PBE run on TiTaNb2N4 (P2/m), under 2.5 GPa pressure finished: DOS within ~0.2 eV of EF = 0.465 states/eV per atom
r2SCAN run on WGe2 (I4/mmm) finished: DOS within ~0.2 eV of EF = 0.218 states/eV per atom, average band velocity magnitude at EF = 4.736 10⁵ m/s
LDA run on MAX-phase Cr2AlC, under 3 GPa pressure finished: DOS within ~0.2 eV of EF = 0.761 states/eV per atom
PBE run on CsTiOSe (Pmm2) finished: DOS within ~0.2 eV of EF = 0.490 states/eV per atom, average band velocity magnitude at EF = 2.216 10⁵ m/s, electron spin polarization in an energy window around EF = 66.46 %, largest single-site spin moment (m_max) = 0.968 μ_B
PBEsol run on Au2ClBr (Amm2) finished: DOS within ~0.2 eV of EF = 0.200 states/eV per atom, average band velocity magnitude at EF = 3.686 10⁵ m/s
PBEsol run on PbCdSe2 (P4/mmm), at 1.5 GPa finished: DOS within ~0.2 eV of EF = 0.175 states/eV per atom, average band velocity magnitude at EF = 6.723 10⁵ m/s
LDA run on Sr2MnReSb4 (I-4m2), cell parameters taken from Sr2MnReBi4 finished: DOS within ~0.2 eV of EF = 0.536 states/eV per atom, electron spin polarization in an energy window around EF = -26.21 %, largest single-site spin moment (m_max) = 3.023 μ_B
r2SCAN+rVV10 run on CuSe (P6_3mc) finished: DOS within ~0.2 eV of EF = 0.707 states/eV per atom, average band velocity magnitude at EF = 4.994 10⁵ m/s
PBEsol run on Ta5SbAs3 (Cm), under biaxial strain of +2% in the (001) plane, other dimensions fixed finished: DOS within ~0.2 eV of EF = 0.372 states/eV per atom, strain energy = 14.21 meV/atom, mean in-plane normal stress in the tension-positive convention = 5.745 GPa
PBE run on La (Im-3m) finished: DOS within ~0.2 eV of EF = 2.946 states/eV per atom, average band velocity magnitude at EF = 2.827 10⁵ m/s
revPBE run on TiTa2NbRu4 (Cmmm), under 8 GPa pressure finished: DOS within ~0.2 eV of EF = 0.881 states/eV per atom
PBE run on SrZnOsO4 (I4mm), under 6 GPa pressure finished: DOS within ~0.2 eV of EF = 0.418 states/eV per atom
PBE run on fluorite-type CoSi2 (Fm-3m), under 4.5 GPa pressure finished: DOS within ~0.2 eV of EF = 0.343 states/eV per atom, average band velocity magnitude at EF = 7.467 10⁵ m/s
PBEsol run on GeSb2Se2Te2 (R-3m), +3% isotropic strain within the (0001) plane finished: DOS within ~0.2 eV of EF = 0.186 states/eV per atom, strain energy = 10.65 meV/atom, mean in-plane normal stress in the tension-positive convention = 2.073 GPa
LDA run on PtNiSi2 (Pmn2_1) finished: DOS within ~0.2 eV of EF = 0.271 states/eV per atom
PBE run on ZrNbHf2Si4 (Pmmm) finished: DOS within ~0.2 eV of EF = 0.482 states/eV per atom
optB86b-vdW run on LiWO3 (Pm-3m) finished: DOS within ~0.2 eV of EF = 0.204 states/eV per atom
PBE run on NiCu3 (R-3m), under biaxial strain of +2% in the (0001) plane, other dimensions fixed finished: DOS within ~0.2 eV of EF = 0.532 states/eV per atom, average band velocity magnitude at EF = 5.300 10⁵ m/s
PBE+U run on CuInF4 (Cmmm), under +5.4% shear between [010] and [100] (remark: doubtful) finished: DOS within ~0.2 eV of EF = 0.203 states/eV per atom, electron spin polarization in an energy window around EF = -76.65 %
LDA run on MoPtS4, 2D sheet finished: DOS within ~0.2 eV of EF = 0.527 states/eV per atom
r2SCAN run on Co3Cu3Al2 (R-3m) finished: DOS within ~0.2 eV of EF = 0.640 states/eV per atom, electron spin polarization in an energy window around EF = -50.32 %, largest single-site spin moment (m_max) = 1.758 μ_B
r2SCAN run on Sn3As5 (R3m), at 1 GPa (remark: doubtful) finished: DOS within ~0.2 eV of EF = 0.277 states/eV per atom
PW91 run on W3MoC4 (Amm2), uniaxial [100] strain of +0.75% finished: DOS within ~0.2 eV of EF = 0.172 states/eV per atom
PBE run on rock-salt ScSe finished: DOS within ~0.2 eV of EF = 0.640 states/eV per atom, average band velocity magnitude at EF = 6.268 10⁵ m/s, shear modulus (VRH average) = 38.79 GPa, modulus of elasticity (Hill average) = 100.6 GPa, elastic modulus C11 = 196.1 GPa, elastic modulus C12 = 25.39 GPa